## Ti2NbCAs2 (P3m1, No. 156), point defect Mn(Ti) (6-fold site), substitution level 1/8
DFT-PBE results
remark: doubtful: it includes the strain energy of another functional's geometry
substitutional energy: 1.56 eV

## InGaSe2 (P-6m2, No. 187), point defect Hg(In), substitution level 1/8
PET-OMat-S+D3(BJ) (machine-learned potential) results
substitutional energy: 1.02 eV